First-principles data

GGA-PBE run on LiFeSi2O6 in C2/c finished: magnetic moment = 0.0 μB/atom
r2SCAN+rVV10 run on Ge3 I5 La6 in C2/m, monoclinic finished: magnetic moment = 0.0 μB/atom
HSEsol run on Be1 Mg1 Te4 Zn2 in P4̄2m, tetragonal finished: magnetic moment = 0.0 μB/atom
rev-vdW-DF2 run on Au1 O1 Tl1 in Cmmm, orthorhombic finished: magnetic moment = 0.0 μB/atom